Calculated properties

| Compound | Theory | Remark | Result |
|---|---|---|---|
| glassy Ga₀.₀₉Ge₀.₃₆Te₀.₃₅Se₀.₂ | DFT (r2SCAN) | a learned potential made the glass | static dielectric constant 19.7 |
| glassy Sn₀.₅₃Ge₀.₂₅Si₀.₁₃Zn₀.₀₉O₁.₉₁ | r²SCAN+rVV10 | a learned potential made the glass | density 5.266 g/cm³; Young's modulus 88.3 GPa; mean coordination of the cations 5.03; mean bond length 1.947 Å; formation energy -1.85 eV/atom |
| glassy Si₀.₉₃Li₀.₀₇O₁.₈₉ | r²SCAN with HSE06's shift | a learned potential made the glass | computed Tauc gap 7.74 eV; refractive index at 633 nm 1.470 |
| glassy B₄H (density 1.748 g/cm³) | r²SCAN+rVV10 | a learned potential made the glass | Young's modulus 160 GPa; mean coordination 6.00; mean bond length 1.790 Å; formation energy 0.149 eV/atom; pressure -2.0 GPa |
| amorphous Si78Zr12Al10 oxide | r²SCAN+rVV10 | a learned potential made the glass | density 2.644 g/cm³; Young's modulus 73.2 GPa; mean coordination of the cations 4.21; mean bond length 1.701 Å; formation energy -3.04 eV/atom |
| glassy Bi₀.₆₉Ti₀.₃₁O₁.₆₆ | r²SCAN with HSE06's shift | a learned potential made the glass | computed Tauc gap 3.41 eV; refractive index at 633 nm 2.422 |
| glassy Ge₀.₂₂Si₀.₁₁Te₀.₂₂₁S₀.₄₄₉ | hybrid DFT (HSE06) | a learned potential made the glass | computed gap without tail states 2.10 eV |
| glassy Ga₀.₁₉Sb₀.₂₈Te₀.₅₃ | DFT (r2SCAN) | a learned potential made the glass | static dielectric constant 32.6 |
| glassy La₀.₃₄Hf₀.₃₁Zr₀.₂₅Si₀.₁O₁.₈₃ | r²SCAN+rVV10 | a learned potential made the glass | density 6.578 g/cm³; Young's modulus 107 GPa; mean coordination of the cations 6.35; mean bond length 2.235 Å; formation energy -3.66 eV/atom |
| amorphous Ta68B32 | DFT (r2SCAN) | a learned potential made the glass | density 14.55 g/cm³; mean coordination 11.8; mean bond length 2.726 Å; formation energy -0.219 eV/atom |
| glassy Ge₀.₁₆Si₀.₂Te₀.₆₄ | DFT (r2SCAN) | a learned potential made the glass | static dielectric constant 16.7 |
| glassy In₀.₄₄Zn₀.₃₄Sn₀.₂₂Ox | DFT (r2SCAN) | a learned potential made the glass | static dielectric constant 15.5 |
| glassy La₀.₅₄Zr₀.₃₉Si₀.₀₇O₁.₇₃ | DFT (r2SCAN) | a learned potential made the glass | static dielectric constant 22.3 |
| glassy Zr₀.₆₅La₀.₃₅O₁.₈₂ | r²SCAN+rVV10 | a learned potential made the glass | density 5.799 g/cm³; Young's modulus 122 GPa; mean coordination of the cations 6.68; mean bond length 2.269 Å; formation energy -3.72 eV/atom |
| amorphous C64Si36 at 2.861 g/cm³ | r²SCAN+rVV10 | a learned potential made the glass | Young's modulus 300 GPa; mean bond length 1.808 Å; formation energy 0.404 eV/atom; pressure 0.61 GPa |
| amorphous Hf58Sr42 oxide | DFT (r2SCAN) | a learned potential made the glass | static dielectric constant 15.2 |
| amorphous Zn57In25Sn18 oxide | r²SCAN+rVV10 | a learned potential made the glass | density 6.193 g/cm³; Young's modulus 103 GPa; mean coordination of the cations 4.84; mean bond length 2.054 Å; formation energy -1.65 eV/atom |
| amorphous Ge25As14Se55Te6 | r²SCAN+rVV10 | a learned potential made the glass | density 4.426 g/cm³; Young's modulus 17.8 GPa; mean coordination 2.64; mean bond length 2.422 Å; formation energy -0.127 eV/atom |
| glassy aluminum hafnium oxynitride (Hf/(Al+Hf) = 0.27, N/(N+O) = 0.17) | DFT (r2SCAN) | a learned potential made the glass | static dielectric constant 11.9 |
| glassy Si₀.₃₂Sb₀.₃Te₀.₃₈ | r²SCAN with HSE06's shift | a learned potential made the glass; this method failed a lab check: Tauc gap, between like materials | computed Tauc gap 0.648 eV |
| glassy silicon calcium oxynitride (Ca/(Si+Ca) = 0.08, N/(N+O) = 0.75) | DFT (r2SCAN) | a learned potential made the glass | static dielectric constant 8.18 |
| amorphous Si83Zr17 oxynitride with 32% N | r²SCAN+rVV10 | a learned potential made the glass | density 2.983 g/cm³; Young's modulus 110 GPa; mean coordination of the cations 4.21; mean bond length 1.760 Å; formation energy -2.35 eV/atom |
| glassy Mg₀.₄₅Hf₀.₃₁Zr₀.₂₄O₁.₅₅ | r²SCAN+rVV10 | a learned potential made the glass | density 6.093 g/cm³; Young's modulus 139 GPa; mean coordination of the cations 5.69; mean bond length 2.078 Å; formation energy -3.41 eV/atom |
| glassy silicon aluminum barium oxynitride (Al/(Si+Al+Ba) = 0.38, Ba/(Si+Al+Ba) = 0.17, N/(N+O) = 0.24) | DFT (r2SCAN) | a learned potential made the glass | static dielectric constant 8.31 |
| glassy In₀.₄Ga₀.₃₈Zn₀.₂₂Ox | r²SCAN with HSE06's shift | a learned potential made the glass | refractive index at 633 nm 2.032 |
| amorphous Ge30In20Te50 | r²SCAN+rVV10 | a learned potential made the glass | density 5.697 g/cm³; Young's modulus 29.0 GPa; mean coordination 3.25; mean bond length 2.786 Å; formation energy -0.0937 eV/atom |
| amorphous In47Sn30Ga15Al8 oxide | r²SCAN with HSE06's shift | a learned potential made the glass | refractive index at 633 nm 2.048 |
| amorphous In79Mg21 oxide | r²SCAN with HSE06's shift | a learned potential made the glass | refractive index at 633 nm 2.087 |
| melt-quenched amorphous Fe₀.₅₉Zr₀.₁₉Ni₀.₁₄Y₀.₀₈ | DFT (r2SCAN) | a learned potential made the glass | density 7.151 g/cm³; mean coordination 12.2; mean bond length 2.769 Å; formation energy 0.0107 eV/atom |
| glassy Ta₀.₇₉Si₀.₁₂La₀.₀₉O₂.₃₅ | DFT (r2SCAN) | a learned potential made the glass | static dielectric constant 16.2 |
| glassy Nb₀.₈₇Zr₀.₁₃O₂.₄₃ | r²SCAN+rVV10 | a learned potential made the glass | mean coordination of the cations 5.66; mean bond length 1.974 Å; formation energy -2.93 eV/atom |
| glassy Zn₀.₆₅In₀.₂₂Al₀.₁₃O₁.₁₈ | r²SCAN+rVV10 | a learned potential made the glass | density 5.528 g/cm³; Young's modulus 96.6 GPa; mean coordination of the cations 4.41; mean bond length 1.998 Å; formation energy -1.84 eV/atom |